Calculated properties

| Formula | Space group | Case | Theory | Result |
|---|---|---|---|---|
| BaIn2Te4 | Cccm | - | r²SCAN+rVV10 | modulus of rigidity (G) 14 GPa; modulus of elasticity 36 GPa |
| Ca3SiBr2 | C2/m | - | DFT (r2SCAN) | volume 29 Å³/atom |
| Cu2MoO5 | C2/m, no. 12 | - | r²SCAN+U | volume 13 Å³/atom |
| Ca2NiOsO6 | P21/c | - | r²SCANh | volume 11 Å³/atom |
| MgTi3N | Pm-3m, no. 221 | - | DFT (r2SCAN) | B0 149 GPa |
| K3HP2O6F2 | Cc, no. 9 | - | hybrid DFT (HSE06) | calculated VBM–CBM gap 7.0 eV |
| Mg2CdTeSe2 | Cmc21, no. 36 | - | DFT (r2SCAN) | formation energy from the elements -1.1 eV/atom |
| MnFe2Co3 | P4/mmm, no. 123 | - | revTPSS | max. atomic moment 3.04 μ_B; magnetization 2.39 T; magnitude of the spin polarization at the Fermi level 37 %; energetic preference for ferromagnetism over the lowest-lying alternative ordering 147 meV per magnetic atom |
| AgIn3As2Te2 | P-4m2, no. 115 | - | r²SCAN+rVV10 | volume 31 Å³/atom |
| FeRh10B3 | Fm-3m, no. 225 | double counting: fixed, kelvin: 600 | r²SCAN+DMFT at 600 K with a fixed double counting | magnetic-ion character at the poorer band edge in DMFT, set to 0 if gapless or if a wide band determines the gap 0.00 % |
| hexagonal GST-147 | P-3m1, no. 164 | - | r²SCAN+D4 | volume 32 Å³/atom |
| Ba3FeSbO7 | Cmcm | - | DFT (r2SCAN) | calculated density 6.55 g/cm^3; energy above the lowest-energy combination of other phases -27 meV per atom; atomization energy per atom 5.23 eV/atom |